HSE06 hybrid DFT predicts that an O-vacancy–2F complex near the interface of an orthorhombic Hf0.5Zr0.5O2(100) layer on amorphous Al2O3 (0.7 Å from interface 1 on the amorphous Al2O3 side) (remark: one site in one model; a lower structure may be missing; not checked against measurements) has a binding energy (positive if bound) relative to 2 separate atoms of interstitial F 4.5 Å into the amorphous Al2O3 (Fermi level at the VBM of orthorhombic Hf0.5Zr0.5O2) of 6.45 eV and a binding energy (positive if bound) relative to 2 separate atoms of interstitial F 4.5 Å into the amorphous Al2O3 (Fermi level at mid-gap of orthorhombic Hf0.5Zr0.5O2) of 3.52 eV.